Computed values

Crystal, Symmetry, Method, Result
TlAgZrCl6, No. 163, r²SCAN+rVV10, mean Bader basin volume (Tl) 32.2 Å³; mean Bader basin volume (Ag) 19.8 Å³; mean Bader basin volume (Zr) 11.7 Å³; mean Bader basin volume (Cl) 32.2 Å³
C14H10MnN6Ni, No. 12, r²SCAN+rVV10, mean electron mass 2.70 electron masses